Simulation summary

With DFT (r2SCAN), we obtain for O on C's site next to S on C's site in 4H-SiC (P63mc) (4H polytype, charge 0, on the C site with 4 Si at 1.89 Å and the C site with 4 Si at 1.88 to 1.90 Å) (remark: such values missed their lab check; the frozen core may make Si's shifts 10 to 20% too large) a ΔE_B(Si 2p) w.r.t. perfect bulk (initial-state approx., 1 atom, 1.8 Å from defect center) of -0.15 eV, a ΔE_B(Si 2p) w.r.t. perfect bulk (initial-state approx., 1 atom, 2.2 Å from defect center) of 0.61 eV, a silicon 2p initial-state core-level shift (CLS) in binding energy with respect to the pristine crystal, for the one atom with the lower value among 2 inequivalent types 2.6 Å from the center of the defect of 0.29 eV, an initial-state ΔE_B(Si 2p) w.r.t. perfect crystal (one atom at r = 2.6 Å from defect center, higher-valued of 2 site types at this r) of 0.54 eV, a ΔE_B(Si 2p) w.r.t. perfect bulk (initial-state approx., 1 atom, 2.9 Å from defect center) of -0.55 eV and a ΔE_B(Si 2p) w.r.t. perfect bulk (initial-state approx., 1 atom, 3.1 Å from defect center) of 0.06 eV.